Formula, Symmetry, Functional, net magnetization [μB per atom]
"cobalt(II,III) oxide", No. 65, r2SCAN+U+rVV10, 0.0
NiScP, No. 187, r²SCAN, 0.0
manganese dioxide, No. 164, GGA-PBE, 0.0
AuYH2, No. 63, r²SCAN, 0.0
AuCsSe, No. 63, GGA-PBE, 0.0
IrBS3, No. 12, r²SCAN, 0.0
W2ReCo, Cmcm, r²SCAN, 0.6
CuZr, No. 8, r²SCAN, 0.0